Computed values

DFT (PBEsol) predicts that Ru$_2$N (space group I4$_1$/amd, tetragonal) has a calculated E$_g$ of 0.0 eV.

PBEsol+DMFT predicts that VRuFe$_2$ (space group P4/mmm, tetragonal) has a calculated E$_g$ of 0.0 eV.

hybrid DFT (HSE06) gives cobalt metagermanate (CoGeO$_3$) (space group Cmcm, orthorhombic) (at the lattice parameters of MnGeO$_3$) a calculated E$_g$ of 3.0 eV.

hybrid DFT (HSE06) predicts that Rb$_2$K$_2$HgP$_2$ (space group R$\bar{3}$m, rhombohedral) has a calculated E$_g$ of 1.5 eV.

DFT (PBEsol) gives Lu2ScNbO7 (space group Cmcm) a calculated E$_g$ of 2.7 eV.

HSE03+SOC gives ordered In$_{0.8}$Al$_{0.1}$Ga$_{0.1}$P$_{0.6}$Sb$_{0.4}$ (space group C2, monoclinic) (+1.5% shear deformation between [100] and [010]) a calculated E$_g$ of 0.3 eV.

DFT (r2SCAN) predicts that CaAg$_2$GeSSe$_3$ (space group P1, triclinic) (remark: doubtful: the gap is so narrow that the bands may be crossed or inverted) has a calculated E$_g$ of 0.1 eV.

PBEsol+DMFT gives Cr$_3$As$_2$O$_8$ (space group P$\bar{1}$, triclinic) (remark: not the ground state) a calculated E$_g$ of 3.0 eV.